At the PBE level, HfO$_{2}$ (P4$_{2}$/nmc) shows a relative energy vs. the P21/c polymorph of 55.45 meV atom⁻¹.

According to PET-OMat-S (machine-learned potential), cubic ZrO2 (Fm-3m) has a relative energy vs. the P21/c polymorph of 69.53 meV atom⁻¹.